First-principles data

Calculations on Ti3IrSi4 [Pm] (-1% biaxial strain in the (001) plane) with MACE-MPA-0 (machine-learned potential) yield a volume of 14 Å³/atom.

Calculations on wurtzite zinc telluride with r²SCAN yield an elastic constant C33 of 103.7 GPa, an elastic constant C44 of 21.02 GPa, a Poisson's ratio (Hill average) of 0.282, a longitudinal speed of sound in a polycrystal of 3.847 km/s, a transverse speed of sound in a polycrystal of 2.121 km/s and an elastic Debye temperature of 231.1 K. Measurements on ZnTe (F-43m) find a Poisson's ratio of 0.31 and a longitudinal speed of sound of 3.8 km/s (298 K). Measurements on ZnTe (zincblende, F-43m) find a Debye temperature of 223 K (from elastic constants, low-temperature limit).

With r²SCAN, we obtain for thallium arsenic selenide [R3m, no. 160] (+2% biaxial strain in the (10-10) plane) an energy relative to the unstrained cell of 1.472 meV/atom and a mean in-plane stress, positive in tension of 0.377 GPa.

With PET-OMAD-S (machine-learned potential), we obtain for ordered Hf$_{0.25}$Zr$_{0.5}$Ti$_{0.25}$Si [Pm, no. 6] (-2% biaxial strain in the (001) plane) an energy relative to the unstrained cell of 12.97 meV/atom and a mean in-plane stress, positive in tension of -6.497 GPa.